Simulation summary

When CrMo7S14 in R3 is calculated with a learned potential, on slabs that it relaxed and DFT didn't, the Wulff-averaged surface energy from slabs optimized by a machine learning interatomic potential without DFT relaxation is 0.72 J/m2, the Wulff area fraction of the main facet family from slabs relaxed with a machine-learning potential but not with DFT is 54 %, the flatness of the Wulff polyhedron based on surface slabs relaxed only with a machine-learned force field is 3.36, the elongation of the equilibrium crystal shape from slabs relaxed with a machine-learned potential rather than DFT is 1 and the Wulff shape sphericity (MLIP-relaxed slabs, no DFT relaxation) is 0.75. When distrontium iridium tetroxide in P-62m is calculated with a learned potential, on slabs that it relaxed and DFT didn't, the Wulff-averaged surface energy from slabs optimized by a machine learning interatomic potential without DFT relaxation is 1.22 J/m2, the Wulff area fraction of the main facet family from slabs relaxed with a machine-learning potential but not with DFT is 46 %, the flatness of the Wulff polyhedron based on surface slabs relaxed only with a machine-learned force field is 1.09, the elongation of the equilibrium crystal shape from slabs relaxed with a machine-learned potential rather than DFT is 1 and the Wulff shape sphericity (MLIP-relaxed slabs, no DFT relaxation) is 0.94. When Nb3Se8Br4 in P2/m is calculated with a learned potential, on slabs that it relaxed and DFT didn't, the Wulff-averaged surface energy from slabs optimized by a machine learning interatomic potential without DFT relaxation is 0.21 J/m2, the Wulff area fraction of the main facet family from slabs relaxed with a machine-learning potential but not with DFT is 39 %, the flatness of the Wulff polyhedron based on surface slabs relaxed only with a machine-learned force field is 1.61, the elongation of the equilibrium crystal shape from slabs relaxed with a machine-learned potential rather than DFT is 1.73 and the Wulff shape sphericity (MLIP-relaxed slabs, no DFT relaxation) is 0.82. We ran a learned potential, on slabs that it relaxed and DFT didn't on Al2(TeO3)3 in P63/m (face: (0 0 1)) and found that its Wulff-averaged surface energy from slabs optimized by a machine learning interatomic potential without DFT relaxation is 0.43 J/m2, its Wulff area fraction of the main facet family from slabs relaxed with a machine-learning potential but not with DFT is 100 %, its flatness of the Wulff polyhedron based on surface slabs relaxed only with a machine-learned force field is 1.37, its elongation of the equilibrium crystal shape from slabs relaxed with a machine-learned potential rather than DFT is 1, its Wulff shape sphericity (MLIP-relaxed slabs, no DFT relaxation) is 0.85 and its A({001})/A_total in the Wulff construction (slabs relaxed by MLIP only, not DFT) is 0.00 %. We ran a learned potential, on slabs that it relaxed and DFT didn't on Fe4B6O13 in I-42m and found that its Wulff-averaged surface energy from slabs optimized by a machine learning interatomic potential without DFT relaxation is 1.28 J/m2, its Wulff area fraction of the main facet family from slabs relaxed with a machine-learning potential but not with DFT is 35 %, its flatness of the Wulff polyhedron based on surface slabs relaxed only with a machine-learned force field is 1.02, its elongation of the equilibrium crystal shape from slabs relaxed with a machine-learned potential rather than DFT is 1 and its Wulff shape sphericity (MLIP-relaxed slabs, no DFT relaxation) is 0.98. We ran a learned potential, on slabs that it relaxed and DFT didn't on CsAsS6 in Pmn21 and found that its Wulff-averaged surface energy from slabs optimized by a machine learning interatomic potential without DFT relaxation is 0.17 J/m2, its Wulff area fraction of the main facet family from slabs relaxed with a machine-learning potential but not with DFT is 27 %, its flatness of the Wulff polyhedron based on surface slabs relaxed only with a machine-learned force field is 1.04, its elongation of the equilibrium crystal shape from slabs relaxed with a machine-learned potential rather than DFT is 1.19 and its Wulff shape sphericity (MLIP-relaxed slabs, no DFT relaxation) is 0.93. When Ba7O15Ti4 in I4/mmm is calculated with a learned potential, on slabs that it relaxed and DFT didn't, the Wulff-averaged surface energy from slabs optimized by a machine learning interatomic potential without DFT relaxation is 0.81 J/m2, the Wulff area fraction of the main facet family from slabs relaxed with a machine-learning potential but not with DFT is 52 %, the flatness of the Wulff polyhedron based on surface slabs relaxed only with a machine-learned force field is 1.96, the elongation of the equilibrium crystal shape from slabs relaxed with a machine-learned potential rather than DFT is 1 and the Wulff shape sphericity (MLIP-relaxed slabs, no DFT relaxation) is 0.81. When barium orthotitanate in P2_1/c is calculated with a learned potential, on slabs that it relaxed and DFT didn't, the Wulff-averaged surface energy from slabs optimized by a machine learning interatomic potential without DFT relaxation is 0.82 J/m2, the Wulff area fraction of the main facet family from slabs relaxed with a machine-learning potential but not with DFT is 18 %, the flatness of the Wulff polyhedron based on surface slabs relaxed only with a machine-learned force field is 1.01, the elongation of the equilibrium crystal shape from slabs relaxed with a machine-learned potential rather than DFT is 1.04 and the Wulff shape sphericity (MLIP-relaxed slabs, no DFT relaxation) is 0.96. We ran a learned potential, on slabs that it relaxed and DFT didn't on In2MgSb4Sn in P-42m and found that its Wulff-averaged surface energy from slabs optimized by a machine learning interatomic potential without DFT relaxation is 0.65 J/m2, its Wulff area fraction of the main facet family from slabs relaxed with a machine-learning potential but not with DFT is 27 %, its flatness of the Wulff polyhedron based on surface slabs relaxed only with a machine-learned force field is 1, its elongation of the equilibrium crystal shape from slabs relaxed with a machine-learned potential rather than DFT is 1 and its Wulff shape sphericity (MLIP-relaxed slabs, no DFT relaxation) is 0.97. We ran a learned potential, on slabs that it relaxed and DFT didn't on Mg2Sb3Zr3 in P6_3/mcm (face: (0 0 1)) and found that its Wulff-averaged surface energy from slabs optimized by a machine learning interatomic potential without DFT relaxation is 0.75 J/m2, its Wulff area fraction of the main facet family from slabs relaxed with a machine-learning potential but not with DFT is 61 %, its flatness of the Wulff polyhedron based on surface slabs relaxed only with a machine-learned force field is 1, its elongation of the equilibrium crystal shape from slabs relaxed with a machine-learned potential rather than DFT is 1.18, its Wulff shape sphericity (MLIP-relaxed slabs, no DFT relaxation) is 0.91 and its A({001})/A_total in the Wulff construction (slabs relaxed by MLIP only, not DFT) is 4 %. When Nd4O7S3Si2 in I4_1/amd (face: (0 0 1)) is calculated with a learned potential, on slabs that it relaxed and DFT didn't, the Wulff-averaged surface energy from slabs optimized by a machine learning interatomic potential without DFT relaxation is 1.23 J/m2, the Wulff area fraction of the main facet family from slabs relaxed with a machine-learning potential but not with DFT is 42 %, the flatness of the Wulff polyhedron based on surface slabs relaxed only with a machine-learned force field is 1.38, the elongation of the equilibrium crystal shape from slabs relaxed with a machine-learned potential rather than DFT is 1, the Wulff shape sphericity (MLIP-relaxed slabs, no DFT relaxation) is 0.93 and the A({001})/A_total in the Wulff construction (slabs relaxed by MLIP only, not DFT) is 27 %. When barium bismuthate in P-1 is calculated with a learned potential, on slabs that it relaxed and DFT didn't, the Wulff-averaged surface energy from slabs optimized by a machine learning interatomic potential without DFT relaxation is 0.66 J/m2, the Wulff area fraction of the main facet family from slabs relaxed with a machine-learning potential but not with DFT is 19 %, the flatness of the Wulff polyhedron based on surface slabs relaxed only with a machine-learned force field is 1.07, the elongation of the equilibrium crystal shape from slabs relaxed with a machine-learned potential rather than DFT is 1.09 and the Wulff shape sphericity (MLIP-relaxed slabs, no DFT relaxation) is 0.93.